Q: What does r2SCAN+rVV10//rev-vdW-DF2 give for the reaction CHCHCCHCHCHCC* + O* → CHCHCCCHCHCC* + OH* on Rh(100) (remark: the same calculation in rev-vdW-DF2 missed its lab check)?
A: The barrier height from the separately adsorbed reactants is 1.50 eV.

Task: estimate the DD-RSH-CAM result for interstitial Au (Au<sub>i</sub>) in MgZn<sub>3</sub>Se<sub>4</sub> in P-43m, #215 (chemically ordered alloy) (remark: a lower state may be missing; spin-orbit coupling matters here, and is left out; less sure for a partly filled d or f shell; a charge may not be stable; this method missed its lab check).
Answer: (0/+) donor level above the valence band 2.90 eV, (0/+) donor level below the conduction band 0.47 eV, (-/0) acceptor level above the valence band 2.96 eV and (-/0) acceptor level below the conduction band 0.41 eV